Calculated properties

When a Cl–Ti defect pair (Cl(C)–Ti(Si)) in 4H-SiC (in its lowest form at each charge) is calculated with HSE (remark: not checked against measurements), the trace of the relaxation volume tensor for q = +2, EF at the VBM is 15.1 Å^3, the relaxation volume at charge +2, Fermi level at the bottom of the conduction band is 15.9 Å^3, the slope of defect formation energy vs. (001) biaxial tensile strain, charge state +2, Fermi level at VBM is -599 meV/%, the lowest slope of formation energy vs. tensile strain among defect orientations, uniaxial stress along [100], charge +2, Fermi level at the valence band maximum is -243 meV/% and the formation energy change per unit tensile strain under [100] uniaxial stress, highest value over orientations, q = +2, EF at the valence band maximum is -225 meV/%.
We ran HSE on Be on C's site next to Mg on C's site in C (space group Fd-3m) (in its lowest form at each charge) and found that its trace of the relaxation volume tensor for q = -2, EF at the VBM is 11.2 Å^3, its relaxation volume at charge -2, Fermi level at the bottom of the conduction band is 9.5 Å^3, its slope of defect formation energy vs. (001) biaxial tensile strain, charge state -2, Fermi level at VBM is -581 meV/%, its lowest slope of formation energy vs. tensile strain among defect orientations, uniaxial stress along [110], charge -2, Fermi level at the valence band maximum is -367 meV/% and its formation energy change per unit tensile strain under [110] uniaxial stress, highest value over orientations, q = -2, EF at the valence band maximum is -208 meV/%.
When a S–O defect pair (S(Si)–O(i)) in diamond cubic Si (in its lowest form at each charge) is calculated with HSE, the trace of the relaxation volume tensor for q = +1, EF at the VBM is 13.2 Å^3, the relaxation volume at charge +1, Fermi level at the bottom of the conduction band is 10.4 Å^3, the minimum dE_f/dε over defect orientations for biaxial tensile strain in the (001) plane, q = +1, EF at the VBM is -115 meV/%, the largest (most positive) strain derivative of the formation energy among defect orientations, (001) biaxial tension, charge state +1, Fermi level at the valence band maximum is -91 meV/%, the lowest slope of formation energy vs. tensile strain among defect orientations, uniaxial stress along [110], charge +1, Fermi level at the valence band maximum is -146 meV/% and the formation energy change per unit tensile strain under [110] uniaxial stress, highest value over orientations, q = +1, EF at the valence band maximum is 39 meV/%.
When Sc on Al's site next to a vacancy of Al in wurtzite AlN (space group P63mc) (in its lowest form at each charge) is calculated with DD-r2SCAN (remark: not checked against measurements), the trace of the relaxation volume tensor for q = -3, EF at the VBM is 12.2 Å^3, the relaxation volume at charge -3, Fermi level at the bottom of the conduction band is -8.9 Å^3, the slope of defect formation energy vs. (001) biaxial tensile strain, charge state -3, Fermi level at VBM is -797 meV/%, the lowest slope of formation energy vs. tensile strain among defect orientations, uniaxial stress along [100], charge -3, Fermi level at the valence band maximum is -301 meV/% and the formation energy change per unit tensile strain under [100] uniaxial stress, highest value over orientations, q = -3, EF at the valence band maximum is -275 meV/%.
When interstitial S diffusion in AuAl2 (space group Fm-3m, #225) (at rest S takes a site of Au and pushes that atom out, at the highest saddle for diffusion in three dimensions, S next to 2 Al and 2 Au, host Al displaced off the lattice sites) is calculated with r²SCAN (remark: rough, from a coarse k-mesh), the trace of the relaxation volume tensor is 24.0 Å^3.
We ran r²SCAN on a P–Si defect pair (P(In)–Si(In)) in ZB InP (in its lowest form at each charge) (remark: the pair may not be bound) and found that its trace of the relaxation volume tensor for q = +3, EF at the VBM is -24.2 Å^3, its relaxation volume at charge +3, Fermi level at the bottom of the conduction band is 16.8 Å^3, its minimum dE_f/dε over defect orientations for biaxial tensile strain in the (001) plane, q = +3, EF at the VBM is 85 meV/%, its largest (most positive) strain derivative of the formation energy among defect orientations, (001) biaxial tension, charge state +3, Fermi level at the valence band maximum is 111 meV/%, its lowest slope of formation energy vs. tensile strain among defect orientations, uniaxial stress along [110], charge +3, Fermi level at the valence band maximum is 42 meV/% and its formation energy change per unit tensile strain under [110] uniaxial stress, highest value over orientations, q = +3, EF at the valence band maximum is 58 meV/%.
We ran r²SCAN on N at a vacancy trap on the O sublattice of RuO2 (space group P4_2/mnm, #136) (N next to 3 Ru) (remark: run without spin, though r2SCAN would give the crystal moments; rough, from a coarse k-mesh) and found that its trace of the relaxation volume tensor is -0.1 Å^3.
When a Cu–Ga defect pair (Cu(Ga)–Ga(As)) in zinc-blende GaAs (in its lowest form at each charge) is calculated with HSEsol (remark: the spin is unsure), the defect relaxation volume for q = 0 is 1.8 Å^3, the lower bound over defect orientations of the formation energy change per unit tensile biaxial strain in the (001) plane, defect charge 0 is -38 meV/%, the maximum dE_f/dε over defect orientations for biaxial tensile strain in the (001) plane, charge state 0 is 4 meV/%, the minimum ∂E_form/∂ε over orientations, uniaxial tension along [110] with lateral relaxation, charge state 0 is -86 meV/% and the strain sensitivity of the defect formation energy under [110] uniaxial tensile stress, signed maximum over orientations (q = 0) is 49 meV/%.
When an interstitial B atom (B(i)) in ZrN (space group Fm-3m, #225) (most stable site, B takes a site of N and pushes that atom out, B next to 1 N, host N displaced off the lattice sites) is calculated with r²SCAN (remark: rough, from a coarse k-mesh), the trace of the relaxation volume tensor is 13.7 Å^3.
We ran HSE on Ca on B's site next to a vacancy of B in BN (space group F-43m) (in the lowest form on its migration path) (remark: not checked against measurements) and found that its trace of the relaxation volume tensor for q = -4, EF at the VBM is 20.1 Å^3 and its relaxation volume at charge -4, Fermi level at the bottom of the conduction band is 17.9 Å^3.
We ran r²SCAN on a C–Ga defect pair (C(O)–Ga(Si)) in quartz (SiO2) (space group P3_221, #154) (in its lowest form at each charge) (remark: the pair may not be bound; depends on the cell's size; not checked against measurements) and found that its trace of the relaxation volume tensor for q = -2, EF at the VBM is 2.1 Å^3 and its relaxation volume at charge -2, Fermi level at the bottom of the conduction band is -27.8 Å^3.
When a Ge–Mg defect pair (Ge(Ga)–Mg(Ga)) in monoclinic Ga2O3 (in its lowest form at each charge) is calculated with DD-r2SCAN (remark: not checked against measurements), the defect relaxation volume for q = 0 is 1.7 Å^3, the slope of the defect formation energy versus biaxial strain in the (001) plane (tensile positive) for charge state 0 is -37 meV/% and the strain coefficient of the formation energy for uniaxial stress along [100], tension positive, charge state q = 0 is -18 meV/%.